First-principles data

A neutral Cd interstitial in Cd3SSe2 in P63mc (48-atom cell) was studied in r2SCAN (remark: doubtful), where its calculated widest gap near the Fermi level equals 0.419 eV.

Within r2SCAN+rVV10, Mn_{V} in CaV₂O₅ in Pmmn, orthorhombic (1/8 substitution) is found to have a calculated widest gap near the Fermi level of 0.617 eV and a calculated gap between filled and empty levels of 0.462 eV.

Within HSE06, As_{P} in cobalt phosphoselenide in Pca2₁, orthorhombic (1/8 substitution) is found to have a calculated widest gap near the Fermi level of 1.659 eV and a calculated gap between filled and empty levels of 1.659 eV.

Neutral V_{Se} (site 3 of 3) in Ba₂Se₃ in Cmc2₁, orthorhombic (calculated in a cell of 30 atoms) was studied in HSE12, where its calculated widest gap near the Fermi level equals 2.627 eV and its calculated gap between filled and empty levels equals 2.627 eV.

Neutral V_{Y} in Ba₂YAuO₆ in Fm3̄m, cubic (calculated in a cell of 40 atoms) was studied in HSE06, where its calculated widest gap near the Fermi level equals 1.644 eV, its calculated gap between filled and empty levels equals 1.180 eV, its net spin moment of the cell equals 3 μB and its largest spin moment on one atom equals 0.362 μB.

Within r2SCAN, Sb_{Ni} in spinel nickel germanate (1/8 substitution) is found to have a calculated widest gap near the Fermi level of 1.064 eV and a calculated gap between filled and empty levels of 0.000 eV.

Within LDA, Ba_{K} in KPbF₂Br in C2/c, monoclinic (1/6 substitution) is found to have a calculated widest gap near the Fermi level of 3.890 eV and a calculated gap between filled and empty levels of 0.000 eV.

Within OFR2, In5Ga3Se4S4 in P1 is found to have a calculated widest gap near the Fermi level of 0.922 eV and a calculated gap between filled and empty levels of 0.922 eV.

Within optB86b-vdW, Zr_{Y} (9-fold site) in Y₂I₃ in C2/m, monoclinic (1/12 substitution) is found to have a calculated widest gap near the Fermi level of 0.366 eV and a calculated gap between filled and empty levels of 0.366 eV.

Within HSE06, a neutral Si-on-Ge antisite (site 1 of 2) in GeSi7 in R3m (48-atom cell) is found to have a calculated widest gap near the Fermi level of 1.133 eV and a calculated gap between filled and empty levels of 1.133 eV.

N_{S} (site 2 of 2) in Zn₃S₂Se in P4̄m2, tetragonal (1/16 substitution) was studied in PBEsol, where its calculated widest gap near the Fermi level equals 1.654 eV and its calculated gap between filled and empty levels equals 0.000 eV.

Within AK13, Ca₂Ga₂O₅ in Ima2, orthorhombic is found to have a calculated widest gap near the Fermi level of 3.603 eV and a calculated gap between filled and empty levels of 3.603 eV.